orthorhombic ordered WS0.5Se1.5 [Imm2, orthorhombic], neutral Li interstitial (Li_i), 24-atom cell, chemical potentials of the pure elements; rev-vdW-DF2 (remark: doubtful: it includes the strain energy of another functional's geometry); defect formation energy: -0.20 eV
tetragonal Ga2IrRuSr [I-4m2, tetragonal], neutral Ru on the Ir site (Ru_Ir), 25-atom cell, chemical potentials of the pure elements; PET-OMat-S (machine-learned potential); defect formation energy: 0.97 eV
orthorhombic AgBiSn2(001) [Cmcm, orthorhombic], d_slab = 12.8 Å; GAM (remark: doubtful); DOS within ~0.2 eV of E_F: 0.561 states/eV per atom
tetragonal Mo5TaV4(110) [P4/mmm, tetragonal], d_slab = 8.7 Å; r²SCAN+SOC (remark: doubtful); DOS within ~0.2 eV of E_F: 0.818 states/eV per atom
WMo3Ru4 [P-6m2], (11-20) surface, 5.5 Å film; HSE06 (remark: doubtful: it includes the strain energy of another functional's geometry); surface energy γ: 2.90 J/m^2
cubic AgMgPtZr [F-43m, cubic]; HSE06; DOS within ~0.4 eV of E_F: 0.535 states/eV per atom
rhombohedral Bi2FeO6Ti [R3, rhombohedral]; r²SCAN+rVV10 (remark: doubtful); calculated maximum gap around the Fermi energy: 1.553 eV
Rb2VF2Br4 [I4/mmm], (100) surface, 11.2 Å film; HSE06 (remark: doubtful: the step to a band edge, which was taken from another method's bands, may not hold here); ionisation energy: 6.96 eV
Ba2SrMgSi2 [Pmc21]; LAK (remark: doubtful: it includes the strain energy of another functional's geometry); energy relative to the composition-weighted average of BaSrSi and BaMgSi in their Pnma forms: 31.87 meV per atom
monoclinic CdHg2Se3(010) [Cc, monoclinic], d_slab = 19.5 Å; SevenNet-l3i5+D3(BJ) (machine-learned potential); surface energy γ: 0.38 J/m^2
monoclinic AsBi3Se3 [P21/m, monoclinic], Te substituting for Se (Te_Se) (site 1 of 3), on 1 of 12 sublattice sites; PBEsol+D3(BJ) (remark: doubtful: it includes the strain energy of another functional's geometry); energy of substitution: 0.07 eV
HfS2Se4Sn2, neutral missing S atom (v_S) in a sheet, 27 atoms/cell; optB88-vdW (remark: doubtful); electron affinity: 5.41 eV
Ta3Mo, (001) film, about 11 Å thick ({332} on the underlying cubic axes); LDA; calculated band-gap energy: 0.00 eV
tetragonal CoIn5Yb [P4/mmm, tetragonal], neutral native Co interstitial (Co_i), 28 atoms/cell; r²SCAN (remark: doubtful: the average over energy may be far from the value at the Fermi level itself, and can even change the other way); DOS within ~0.4 eV of E_F: 1.239 states/eV per atom
trigonal CuRh2 [P-3m1, trigonal], neutral missing Cu atom (v_Cu), 27 atoms/cell; r²SCAN; avg. 1NN radial relaxation around the defect (+ outward, − inward): -0.017 angstrom; maximum change in position of a host atom: 0.019 angstrom
wurtzite magnesium telluride [P63mc, hexagonal], Co substituting for Mg (Co_Mg), on 1 of 24 sublattice sites; LDA; total spin magnetic moment of the cell: 3 μB; highest spin magnetic moment among all atomic sites: 2.287 μB